DFT results

| Compound | Space group | Method | Enthalpy of mixing ΔH_mix from the C2/c end members Ta₂S₅ and Nb₂S₅ [meV atom⁻¹] |
|---|---|---|---|
| Ta₃NbS₁₀ | #1 | PBEsol | -0.229 |